Computed values

When the etch step (*Si)2SiCl2 → the surface without it + SiCl2(g) (SiCl2 leaving; once the site has reacted with 1 Cl2) on Si0.5Ge0.5(100)-(2×1):Cl (one Cl per dimer atom) (silicon atom with starting bonds of 2.04 and 2.06 Å to chlorine and 2.33 and 2.33 Å to silicon, losing the 2.33 Å bond, 1.22 nm² simulation cell) is calculated with r2SCAN+rVV10 (remark: includes the strain of a crowded layer; one random arrangement of the alloy), the dipole moment change Δμz per cell (z pointing out of the surface, after minus before the step, any volatile product removed) is -0.01 e Å.
We ran rev-vdW-DF2 on the reaction CHC* → CH* + C* on Al-terminated Al3Ti(110) (remark: this method missed its lab check; the saddle has no imaginary mode on a rigid slab) and found that its activation barrier relative to the adsorbed reactant is 0.87 eV.
We ran transition-state theory on r2SCAN+rVV10 on the reaction RuO4 → RuO4* (in which the surface's Si-N bond parts) at a full inhibitor layer of butyltrihydroxysilane (bound by Si(nBu)(OH)3 + NH2* → SiC4H11O3* + NH3; 3.4 per nm²), less one molecule per cell, on amorphous Si3N4 with surface densities of 4.3 NH2 and 4.3 NH per nm² (A = 1.16 nm², P = 10 Pa) (remark: not checked against measurements; a structure isn't fully relaxed; from a constrained structure, not a true saddle; its edge-sharing tetrahedra may be unusually reactive; one patch of a glass that a learned potential made; other bonds change too; the reference layer relaxed to a lower form; the slab has a lower form; with estimated vibrations) and found that its log10 of the frequency factor for reaction of the adsorbed molecule in s⁻¹ at 250 °C is 12.3 and its log10 of the rate constant from the adsorbed state in s⁻¹ at 250 °C is -29.5.
When (cyclopentadienyl)tris(dimethylamido)hafnium adsorbed on a full inhibitor layer of iodoethane (bound by EtI → C2H5* + I*; 1.7 per nm²), less one molecule per cell, on amorphous HfO2 with 6.7 OH/nm² (1.19 nm² of surface per supercell) is calculated with HSE06-D3(BJ)//r2SCAN+rVV10 (remark: not checked against measurements; one patch of a glass that a learned potential made), the adsorption energy for molecular (undissociated) adsorption, negative if favourable is -1.62 eV.